Calculated properties

[r²SCAN molecular dynamics] Mo(110)-(2×1)-O, 0.5 ML O in threefold hollow sites, one impact of a neutral 15 eV Ar atom, at normal incidence, aiming point 0.1 Å from the highest-lying atom (O), impact line 0.10 Å from O 1.1 Å higher than the top and 1.65 Å from Mo at the top, slab temperature 0 K (remark: one trajectory, not a mean): kinetic energy of the remaining atoms at the end of the simulation (314 fs) = 3.60 eV, net potential energy gained by the end of the 314 fs simulation = 6.94 eV, final energy loss to the surrounding solid through damping after 314 fs = 2.76 eV
[r²SCAN molecular dynamics] GaN(0001) surface with Cl at three-quarter coverage with respect to the top Ga layer, one impact of a neutral 25 eV Kr atom, straight down the normal, aimed 1.42 Å off the Cl atom sitting 1.8 Å above the top and 0.16 Å off the Ga atom sitting 0.1 Å below the top, slab at 0 K (remark: one trajectory, not a mean): kinetic energy of the remaining atoms at the end of the simulation (392 fs) = 7.59 eV, net potential energy gained by the end of the 392 fs simulation = 8.11 eV, final energy loss to the surrounding solid through damping after 392 fs = 5.84 eV
[r²SCAN molecular dynamics] a-SiO2 surface with 4.1 Si-CH3 moieties per nm², one impact of a neutral 25 eV Kr atom, incident along the normal, on a line that passes 0.98 Å from H 1.2 Å above the top and 1.54 Å from H 1.4 Å above the top, slab at 0 K (remark: the total energy wasn't well conserved; the error in the total energy is over a tenth of the energy lost; one trajectory, not a mean; a learned potential made the glass): kinetic energy of the remaining atoms at the end of the simulation (678 fs) = 4.70 eV, net potential energy gained by the end of the 678 fs simulation = 4.04 eV, final energy loss to the surrounding solid through damping after 678 fs = 16.85 eV
[r²SCAN molecular dynamics] hydroxylated monoclinic HfO2(-111), 2.3 terminal and 2.3 bridging OH groups per square nanometre, after 4.6 OH-to-fluorine exchanges per square nanometre, one impact of a neutral 50 eV Ar atom, normal incidence, aim point 0.1 Å from the highest-lying Hf, line–atom distances 1.88 Å (F, 0.6 Å above top) and 0.10 Å (Hf, 0.4 Å below top), 0 K slab (remark: the pseudopotentials make the closest collision's repulsion too high; one trajectory, not a mean): kinetic energy of the remaining atoms at the end of the simulation (429 fs) = 8.21 eV, net potential energy gained by the end of the 429 fs simulation = 12.03 eV, final energy loss to the surrounding solid through damping after 429 fs = 8.91 eV